Calculated properties

Ca9Sn3N2 (P-3m1) | r²SCAN | Vzz(N): 0.10 ×10²¹ V/m² | nitrogen electric field gradient (EFG) asymmetry parameter: 0.00 | magnitude of e²qQ/h at the N site: 0.048 MHz | highest nuclear quadrupole resonance frequency of nitrogen: 0.036 MHz
hexagonal LaBr3 (P63/m) | r2SCAN+rVV10 | Vzz(La): -3.27 ×10²¹ V/m² | lanthanum electric field gradient (EFG) asymmetry parameter: 0.00 | magnitude of e²qQ/h at the La site: 16.3 MHz | highest nuclear quadrupole resonance frequency of lanthanum: 3.49 MHz | Vzz(Br): -8.53 ×10²¹ V/m² | bromine electric field gradient (EFG) asymmetry parameter: 0.55
Co5RhGa6 (Cmmm) | r²SCAN | Vzz(Rh): -1.53 ×10²¹ V/m² | rhodium electric field gradient (EFG) asymmetry parameter: 0.16
BaCd2Ti2O7 (Imm2) | r²SCAN | Vzz(Ti): 4.22 ×10²¹ V/m² | titanium electric field gradient (EFG) asymmetry parameter: 0.36 | magnitude of e²qQ/h at the Ti site: 25.2 MHz | highest nuclear quadrupole resonance frequency of titanium: 5.33 MHz
LaPdGaGe2 (I-4m2) | r²SCAN | Vzz(Ge): -9.04 ×10²¹ V/m² | germanium electric field gradient (EFG) asymmetry parameter: 0.25 | magnitude of e²qQ/h at the Ge site: 42.8 MHz | highest nuclear quadrupole resonance frequency of germanium: 7.10 MHz
La2IrPd3Ge4 (P-4m2) | r²SCAN | Vzz(La): -2.33 ×10²¹ V/m² | lanthanum electric field gradient (EFG) asymmetry parameter: 0.68 | magnitude of e²qQ/h at the La site: 11.6 MHz | highest nuclear quadrupole resonance frequency of lanthanum: 2.36 MHz
Sr2RhN2 (I4/mmm) | r²SCAN | Vzz(N): -5.42 ×10²¹ V/m² | nitrogen electric field gradient (EFG) asymmetry parameter: 0.00 | magnitude of e²qQ/h at the N site: 2.68 MHz | highest nuclear quadrupole resonance frequency of nitrogen: 2.01 MHz
Sc5ZrIn3 (P6_3/mcm) | r²SCAN | Vzz(Zr): -3.89 ×10²¹ V/m² | zirconium electric field gradient (EFG) asymmetry parameter: 0.00 | magnitude of e²qQ/h at the Zr site: 16.6 MHz | highest nuclear quadrupole resonance frequency of zirconium: 4.97 MHz | Vzz(In): 3.71 ×10²¹ V/m² | indium electric field gradient (EFG) asymmetry parameter: 0.50
Sc2RuAu (P4/mmm) | r²SCAN | Vzz(Sc): 1.33 ×10²¹ V/m² | scandium electric field gradient (EFG) asymmetry parameter: 0.56 | magnitude of e²qQ/h at the Sc site: 7.10 MHz | highest nuclear quadrupole resonance frequency of scandium: 1.47 MHz | Vzz(Ru): -7.55 ×10²¹ V/m² | ruthenium electric field gradient (EFG) asymmetry parameter: 0.00
LaRh4Cu (P-6m2) | r²SCAN | Vzz(La): 6.77 ×10²¹ V/m² | lanthanum electric field gradient (EFG) asymmetry parameter: 0.00 | magnitude of e²qQ/h at the La site: 33.7 MHz | highest nuclear quadrupole resonance frequency of lanthanum: 7.22 MHz | Vzz(Cu): -3.32 ×10²¹ V/m² | copper electric field gradient (EFG) asymmetry parameter: 0.00
Ca4SiP (I4_1/amd) | r²SCAN | Vzz(P): 0.22 ×10²¹ V/m² | phosphorus electric field gradient (EFG) asymmetry parameter: 0.00
AlZr4N2S (P-6m2) | r²SCAN | Vzz(Al): -5.03 ×10²¹ V/m² | aluminum electric field gradient (EFG) asymmetry parameter: 0.00 | magnitude of e²qQ/h at the Al site: 17.8 MHz | highest nuclear quadrupole resonance frequency of aluminum: 5.35 MHz | Vzz(N): 0.08 ×10²¹ V/m² | nitrogen electric field gradient (EFG) asymmetry parameter: 0.00
Ca2PdZn3Ge4 (P-4m2) | r²SCAN | Vzz(Ca): 0.71 ×10²¹ V/m² | calcium electric field gradient (EFG) asymmetry parameter: 0.73 | magnitude of e²qQ/h at the Ca site: 0.697 MHz | highest nuclear quadrupole resonance frequency of calcium: 0.141 MHz | Vzz(Pd): -0.36 ×10²¹ V/m² | palladium electric field gradient (EFG) asymmetry parameter: 0.00
YMnFeB2 (I-4m2) | r²SCAN | Vzz(Fe): 2.45 ×10²¹ V/m² | iron electric field gradient (EFG) asymmetry parameter: 0.00 | Vzz(B): 1.00 ×10²¹ V/m² | boron electric field gradient (EFG) asymmetry parameter: 0.27 | magnitude of e²qQ/h at the B site: 0.985 MHz | highest nuclear quadrupole resonance frequency of boron: 0.499 MHz
KNbOCl4 (C2) | r2SCAN+rVV10 | Vzz(K): -0.38 ×10²¹ V/m² | potassium electric field gradient (EFG) asymmetry parameter: 0.45 | magnitude of e²qQ/h at the K site: 0.552 MHz | highest nuclear quadrupole resonance frequency of potassium: 0.285 MHz | Vzz(Nb): -11.6 ×10²¹ V/m² | niobium electric field gradient (EFG) asymmetry parameter: 0.14
YSbO2S (P2_1/m) | r²SCAN | Vzz(S): -1.28 ×10²¹ V/m² | sulfur electric field gradient (EFG) asymmetry parameter: 0.48 | magnitude of e²qQ/h at the S site: 2.15 MHz | highest nuclear quadrupole resonance frequency of sulfur: 1.12 MHz
KPbAcCl6 (P4_2nm) | r2SCAN+rVV10 | Vzz(Ac): 13.0 ×10²¹ V/m² | actinium electric field gradient (EFG) asymmetry parameter: 0.91
Ca3Zr2TaN6 (C2/m) | r²SCAN | Vzz(Zr): 2.42 ×10²¹ V/m² | zirconium electric field gradient (EFG) asymmetry parameter: 0.05 | magnitude of e²qQ/h at the Zr site: 10.3 MHz | highest nuclear quadrupole resonance frequency of zirconium: 3.09 MHz | Vzz(Ta): 1.46 ×10²¹ V/m² | tantalum electric field gradient (EFG) asymmetry parameter: 0.24
ZnInAlTeSe3 (P1) | r2SCAN+rVV10 | Vzz(Te): -24.7 ×10²¹ V/m² | tellurium electric field gradient (EFG) asymmetry parameter: 0.68
CrVSe4 (P2/m) | r2SCAN+rVV10 | Vzz(Cr): -2.09 ×10²¹ V/m² | chromium electric field gradient (EFG) asymmetry parameter: 0.75 | magnitude of e²qQ/h at the Cr site: 7.58 MHz | highest nuclear quadrupole resonance frequency of chromium: 4.13 MHz | Vzz(V): 2.50 ×10²¹ V/m² | vanadium electric field gradient (EFG) asymmetry parameter: 0.69
Sr2Al2Br (R-3m) | r2SCAN+rVV10 | Vzz(Sr): 3.07 ×10²¹ V/m² | strontium electric field gradient (EFG) asymmetry parameter: 0.00 | magnitude of e²qQ/h at the Sr site: 22.7 MHz | highest nuclear quadrupole resonance frequency of strontium: 3.78 MHz | Vzz(Al): 0.81 ×10²¹ V/m² | aluminum electric field gradient (EFG) asymmetry parameter: 0.00
Na(NH3)I (P21/m) | r2SCAN+rVV10 | Vzz(Na): -1.75 ×10²¹ V/m² | sodium electric field gradient (EFG) asymmetry parameter: 0.30 | magnitude of e²qQ/h at the Na site: 4.39 MHz | highest nuclear quadrupole resonance frequency of sodium: 2.23 MHz | Vzz(N): -7.68 ×10²¹ V/m² | nitrogen electric field gradient (EFG) asymmetry parameter: 0.02
RbOsO4F (C2/m) | r²SCAN | Vzz(Rb): -2.98 ×10²¹ V/m² | rubidium electric field gradient (EFG) asymmetry parameter: 0.73 | magnitude of e²qQ/h at the Rb site: 9.62 MHz | highest nuclear quadrupole resonance frequency of rubidium: 5.23 MHz | Vzz(F): 11.5 ×10²¹ V/m² | fluorine electric field gradient (EFG) asymmetry parameter: 0.06
Sc2MgNi3 (P4/mmm) | r²SCAN | Vzz(Sc): 0.16 ×10²¹ V/m² | scandium electric field gradient (EFG) asymmetry parameter: 0.00 | magnitude of e²qQ/h at the Sc site: 0.845 MHz | highest nuclear quadrupole resonance frequency of scandium: 0.181 MHz | Vzz(Mg): -0.05 ×10²¹ V/m² | magnesium electric field gradient (EFG) asymmetry parameter: 0.00
La3ZnO (Cmcm) | r2SCAN+rVV10 | Vzz(Zn): 4.41 ×10²¹ V/m² | zinc electric field gradient (EFG) asymmetry parameter: 0.86 | magnitude of e²qQ/h at the Zn site: 13.0 MHz | highest nuclear quadrupole resonance frequency of zinc: 3.52 MHz | Vzz(O): 0.26 ×10²¹ V/m² | oxygen electric field gradient (EFG) asymmetry parameter: 0.08
C5H9NO6P2S (P-1) | r2SCAN+rVV10 | Vzz(N): 2.93 ×10²¹ V/m² | nitrogen electric field gradient (EFG) asymmetry parameter: 0.28 | magnitude of e²qQ/h at the N site: 1.45 MHz | highest nuclear quadrupole resonance frequency of nitrogen: 1.19 MHz | Vzz(S): 15.9 ×10²¹ V/m² | sulfur electric field gradient (EFG) asymmetry parameter: 0.25
ZrTaC (Pmmn) | r²SCAN | Vzz(Zr): 8.50 ×10²¹ V/m² | zirconium electric field gradient (EFG) asymmetry parameter: 0.21 | magnitude of e²qQ/h at the Zr site: 36.2 MHz | highest nuclear quadrupole resonance frequency of zirconium: 10.8 MHz | Vzz(Ta): -28.4 ×10²¹ V/m² | tantalum electric field gradient (EFG) asymmetry parameter: 0.02
Sc3HfZn4 (P4/mmm) | r²SCAN | Vzz(Hf): 6.38 ×10²¹ V/m² | hafnium electric field gradient (EFG) asymmetry parameter: 0.00 | magnitude of e²qQ/h at the Hf site: 520 MHz | highest nuclear quadrupole resonance frequency of hafnium: 111 MHz
Rb2FeCrSe4 (Fddd) | r2SCAN+rVV10 | Vzz(Cr): 3.24 ×10²¹ V/m² | chromium electric field gradient (EFG) asymmetry parameter: 0.26 | magnitude of e²qQ/h at the Cr site: 11.8 MHz | highest nuclear quadrupole resonance frequency of chromium: 5.94 MHz | Vzz(Se): -6.36 ×10²¹ V/m² | selenium electric field gradient (EFG) asymmetry parameter: 0.77
Ag2Cr2SiS6 (C2/m) | r²SCAN | Vzz(Ag): -20.1 ×10²¹ V/m² | silver electric field gradient (EFG) asymmetry parameter: 0.06 | Vzz(Cr): 1.50 ×10²¹ V/m² | chromium electric field gradient (EFG) asymmetry parameter: 0.38 | magnitude of e²qQ/h at the Cr site: 5.42 MHz | highest nuclear quadrupole resonance frequency of chromium: 2.78 MHz
Mg2AlTaN4 (Pmn2_1) | r²SCAN | Vzz(Mg): -0.98 ×10²¹ V/m² | magnesium electric field gradient (EFG) asymmetry parameter: 0.50 | magnitude of e²qQ/h at the Mg site: 4.70 MHz | highest nuclear quadrupole resonance frequency of magnesium: 1.35 MHz | Vzz(Al): -0.61 ×10²¹ V/m² | aluminum electric field gradient (EFG) asymmetry parameter: 0.68
Ta3WMo4 (P4/mmm) | r²SCAN | Vzz(W): -4.47 ×10²¹ V/m² | tungsten electric field gradient (EFG) asymmetry parameter: 0.00